| compound | system | theory | remark | In 3d XPS binding energy shift vs. the mean over In atoms in the defect-free film [eV] |
|---|---|---|---|---|
| amorphous In2O3 (a-In2O3) | In atom (with a share of the trapped electrons; neighbours O at 2.09, 2.27, 2.30 and 2.61 Å; nearest metal In at 2.80 Å; 1.85 Å from the defect) at an O vacancy (charge 0; the missing O was bonded to 3 In; nearest metals In at 1.9 Å, In at 2.0 Å, In at 2.3 Å, In at 2.5 Å and In at 3.4 Å) | r2SCAN ΔSCF | not checked against measurements; a learned potential made the glass; it may ionize in a larger cell; includes a lasting rearrangement of the glass | -0.06 |
| amorphous In-Ga-Zn-O (In:Ga:Zn = 3:1:2) | In atom (with a share of the trapped electrons; neighbours O at 2.08, 2.09, 2.14 and 2.14 Å; H at 1.98 Å; nearest metal Zn at 3.11 Å; 1.98 Å from the defect) at an O vacancy with one H 3.3 Å away (charge -1; as H on metal; the missing O was bonded to 3 In and 1 Zn; the metals nearest to the vacant site are In at 1.7 Å, In at 2.1 Å, In at 2.5 Å, In at 2.7 Å and Zn at 3.7 Å) | r2SCAN ΔSCF | not checked against measurements; a learned potential made the glass; it may ionize in a larger cell; metals trap two of the electrons, and in HSE06 such forms are almost never as stable as charge +1; without the cell's charged background, about 0.2 eV higher per unit of positive charge | -0.42 |
| amorphous In-Zn oxide (In:Zn = 2:1) | In atom (neighbours O at 2.09, 2.12, 2.15, 2.21 and 2.28 Å; nearest metal Zn at 3.25 Å; 2.61 Å from the defect) at interstitial H (charge +1; as a hydroxyl; nearest metals In at 2.6 Å, In at 2.6 Å, In at 2.6 Å, In at 2.7 Å and Zn at 2.8 Å) | r2SCAN ΔSCF | not checked against measurements; a learned potential made the glass; includes a lasting rearrangement of the glass; without the cell's charged background, about 0.2 eV higher per unit of positive charge | 0.61 |
| In-Ga-O in the amorphous phase (In:Ga at. ratio 1:1) | In atom (with a share of the trapped electrons; neighbours O at 2.09, 2.13, 2.16 and 2.33 Å; nearest metal In at 3.02 Å; 4.16 Å from the defect) at interstitial H (charge -1; as a hydroxyl; nearest metals Ga at 2.3 Å, In at 2.6 Å, In at 2.7 Å, Ga at 2.7 Å and Ga at 2.7 Å) | HSE06 ΔSCF on r2SCAN geometries | not checked against measurements; a learned potential made the glass; metals trap two of the electrons, and in HSE06 such forms are almost never as stable as charge +1; includes a lasting rearrangement of the glass; without the cell's charged background, about 0.2 eV higher per unit of positive charge | -0.52 |
| amorphous In-Ga-Zn-O (In:Ga:Zn = 4:1:1) | In atom (neighbours O at 2.07, 2.13, 2.17, 2.18, 2.33 and 2.45 Å; nearest metal Ga at 3.00 Å; 3.94 Å from the defect) at interstitial H (charge +1; as a hydroxyl; nearest metals Ga at 2.3 Å, Ga at 2.6 Å, In at 2.7 Å, Zn at 3.2 Å and In at 3.2 Å) | HSE06 ΔSCF on r2SCAN geometries | not checked against measurements; a learned potential made the glass; without the cell's charged background, about 0.2 eV higher per unit of positive charge | 0.27 |
| amorphous In-Ga-Zn-O (In:Ga:Zn = 5:1:6) | In atom (neighbours O at 2.12, 2.17, 2.20, 2.21 and 2.27 Å; H at 1.87 Å; nearest metal Zn at 2.92 Å; 1.87 Å from the defect) at interstitial H (charge -1; as H on metal; nearest metals In at 1.9 Å, In at 2.1 Å, Zn at 2.7 Å, Zn at 2.9 Å and In at 3.1 Å) | LAK ΔSCF on r2SCAN geometries | not checked against measurements; a learned potential made the glass; usually not the lowest form at this charge; without the cell's charged background, about 0.2 eV higher per unit of positive charge | -0.18 |
| In-Zn-O in the amorphous phase (In:Zn at. ratio 1:5) | In atom (with a share of the trapped electrons; neighbours O at 2.13, 2.17 and 2.35 Å; nearest metal Zn at 2.64 Å; 2.64 Å from the defect) at interstitial H (charge -1; as a hydroxyl; nearest metals Zn at 2.2 Å, Zn at 2.3 Å, Zn at 2.4 Å, Zn at 2.4 Å and Zn at 2.5 Å) | r2SCAN ΔSCF | not checked against measurements; a learned potential made the glass; metals trap two of the electrons, and in HSE06 such forms are almost never as stable as charge +1; includes a lasting rearrangement of the glass; without the cell's charged background, about 0.2 eV higher per unit of positive charge | 0.05 |
| InGaZnO4 in a low-density amorphous state at 4.75 g/cm³ | In atom (with a share of the trapped electrons; neighbours O at 2.13, 2.14, 2.14, 2.19 and 2.38 Å; nearest metal Zn at 2.88 Å; 2.39 Å from the defect) at an O vacancy holding one H (charge -1; as H on metal; the missing O was bonded to 2 In, 1 Ga and 1 Zn; nearest metals In at 1.7 Å, Ga at 2.0 Å, In at 2.4 Å, Zn at 2.7 Å and Zn at 3.4 Å) | r2SCAN ΔSCF | not checked against measurements; a learned potential made the glass; it may ionize in a larger cell; metals trap two of the electrons, and in HSE06 such forms are almost never as stable as charge +1; without the cell's charged background, about 0.2 eV higher per unit of positive charge | -0.51 |